According to r²SCAN, a vacancy of O next to interstitial H in HfO2 (Pca21) (charge +1, at a 3-fold site of O, C1 symmetry, local vibrational mode: the highest of 3) (remark: the H fills the vacancy) has a share of the mode's kinetic energy (on the defect's H) of 0.98.
At the r²SCAN level, a complex of Si-site B and a F interstitial (B_Si–F_i) in alpha-quartz SiO2 (charge -1, C1 symmetry, local vibrational mode: the 2nd highest of 4) shows a share of the mode's kinetic energy (on the defect's B) of 0.55, a share of the mode's kinetic energy (on an O 1.37 Å from the defect's B, the higher in share of 2 such) of 0.20, a share of the mode's kinetic energy (on an O 1.37 Å from the defect's B, the lower in share of 2 such) of 0.12 and an angle of the motion from the c axis (for the defect's B) of 86 degrees.
According to r²SCAN, Zn on Si's site next to interstitial H in diamond cubic Si (Fd-3m) (charge -1, Cs symmetry, local vibrational mode: the 2nd highest of 2) (remark: less sure, as it changed much in a smaller cell) has a share of the mode's kinetic energy (on the defect's H) of 0.83, a share of the mode's kinetic energy (on a Si 1.50 Å from the defect's H) of 0.12, a share of the mode's kinetic energy (on a Zn 1.72 Å from the defect's H) of 0.02 and an angle of the motion from a ⟨100⟩ direction (for the defect's H) of 27 degrees.
According to r²SCAN, C on O's site next to C on O's site in bixbyite In2O3 (Ia-3) (charge +4, C1 symmetry, local vibrational mode: the 6th highest of 6 found about its light atoms) (remark: further local modes may be missing) has a share of the mode's kinetic energy (on an O 1.34 Å from the defect's C, the higher in share of 2 such) of 0.37, a share of the mode's kinetic energy (on an O 1.34 Å from the defect's C, the lower in share of 2 such) of 0.34, a share of the mode's kinetic energy (on the defect's C nearest to C) of 0.18 and a share of the mode's kinetic energy (on the defect's C nearest to O) of 0.08.
At the r²SCAN level, a complex of O-site N and Ga-site Si (N_O–Si_Ga) in InGaZnO4 (P2/m, No. 10) (Ga and Zn ordered in rows, charge +2, C1 symmetry, local vibrational mode: the 3rd highest of 3) shows a share of the mode's kinetic energy (on an O 1.66 Å from the defect's Si) of 0.41, a share of the mode's kinetic energy (on an O 1.65 Å from the defect's Si) of 0.22, a share of the mode's kinetic energy (on the defect's N) of 0.17, a share of the mode's kinetic energy (on an O 1.59 Å from the defect's N) of 0.09, a share of the mode's kinetic energy (on the defect's Si) of 0.05 and a share of the mode's kinetic energy (on an O 1.77 Å from the defect's Si) of 0.03.
According to r²SCAN, a vacancy of O next to interstitial H in HfSiO4 (I41/amd) (charge +1, Cs symmetry, local vibrational mode: the highest of 2, mainly a stretch of Si-H) (remark: the H fills the vacancy) has a share of the mode's kinetic energy (on the defect's H) of 0.98 and an angle of the motion from the c axis (for the defect's H) of 59 degrees.
At the r²SCAN level, N on C's site next to interstitial O in 4H-SiC (P63mc) (4H polytype, charge -1, Cs symmetry, local vibrational mode: the highest of 2 found about its light atoms) (remark: further local modes may be missing) shows a share of the mode's kinetic energy (on the defect's O) of 0.52, a share of the mode's kinetic energy (on a nearby C, the higher in share of 2 such) of 0.16, a share of the mode's kinetic energy (on a nearby C, the lower in share of 2 such) of 0.15, a share of the mode's kinetic energy (on a Si 1.68 Å from the defect's O, the higher in share of 2 such) of 0.04, a share of the mode's kinetic energy (on a Si 1.68 Å from the defect's O, the lower in share of 2 such) of 0.03 and an angle of the motion from the c axis (for the defect's O) of 90 degrees.
According to r²SCAN, a complex of O-site C and a H interstitial (C_O–H_i) in alpha-Al2O3 (R-3c, No. 167) (charge 0, C1 symmetry, local vibrational mode: the 2nd highest of 2, a bend or wag of H across its bond to C) has a share of the mode's kinetic energy (on the defect's H) of 0.94, a share of the mode's kinetic energy (on an Al 1.85 Å from the defect's H) of 0.03 and an angle of the motion from the c axis (for the defect's H) of 43 degrees.
At the r²SCAN level, a complex of Si-site Al and a Si antisite on the N site (Al_Si–Si_N) in beta-Si3N4 (charge +2, C1 symmetry, local vibrational mode: the 2nd highest of 3, mostly of atoms other than the defect's Al, in a phonon gap) shows a share of the mode's kinetic energy (on an N 2.06 Å from the defect's Al) of 0.34, a share of the mode's kinetic energy (on a nearby N) of 0.26, a share of the mode's kinetic energy (on a nearby Si) of 0.08 and a share of the mode's kinetic energy (on an N 1.89 Å from the defect's Al) of 0.06.
According to r²SCAN, a complex of Ga-site B and a Ga-site vacancy (B_Ga–V_Ga) in wurtzite GaN (charge -3, C1 symmetry, local vibrational mode: the 5th highest of 6 found about its light atoms, in a phonon gap) (remark: the defect has a further local mode, which wasn't calculated; further local modes may be missing) has a share of the mode's kinetic energy (on the defect's B) of 0.27, a share of the mode's kinetic energy (on an N 1.73 Å from the defect's B) of 0.17, a share of the mode's kinetic energy (on an N 1.70 Å from the defect's B, the higher in share of 2 such) of 0.17, a share of the mode's kinetic energy (on an N 1.70 Å from the defect's B, the lower in share of 2 such) of 0.13, a share of the mode's kinetic energy (on an N 1.51 Å from the defect's B) of 0.04 and an angle of the motion from the c axis (for the defect's B) of 25 degrees.
At the r²SCAN level, a complex of a H interstitial and a H interstitial (H_i–H_i) in ordered Hf0.5Zr0.5O2 (Pc, No. 7) (polar orthorhombic phase, Hf and Zr in alternate (001) planes, charge 0, C1 symmetry, local vibrational mode: the 2nd highest of 4, a rattling of H2 mixed with its rotation, which is far from harmonic) shows a share of the mode's kinetic energy (on the other of the defect's two H) of 0.83 and a share of the mode's kinetic energy (on one of the defect's two H) of 0.14.
According to r²SCAN, a complex of O-site C and the Ga self-interstitial (C_O–Ga_i) in monoclinic Ga2O3 (charge +1, at a 3-fold site of O and a 4-fold site of Ga, C1 but nearly Cs symmetry, local vibrational mode: the only one) has a share of the mode's kinetic energy (on the defect's C) of 0.88 and a share of the mode's kinetic energy (on a Ga 1.82 Å from the defect's C) of 0.05.